Computed values

Calculations on HgGaSbTe (R3m) with r2SCAN yield a volume of 31.9 Å³ per atom.
With SevenNet-0 (machine-learned potential), we obtain for Co₂FeLa (C2/m) a volume of 17.7 Å³ per atom.